Simulation summary

- boron nitride [F-43m, cubic], sulfur-on-nitrogen substitution, charge +1, atom: B with 3 N at 1.53 Å and 1 S at 1.78 Å, 1.8 Å from the defect: r²SCAN ΔSCF (remark: such values missed their lab check, which had only other elements) B 1s binding energy shift with respect to the pristine bulk 0.57 eV, B 1s initial-state CLS vs. defect-free bulk 0.74 eV, core-hole screening component of the boron 1s XPS chemical shift vs. the defect-free crystal -0.17 eV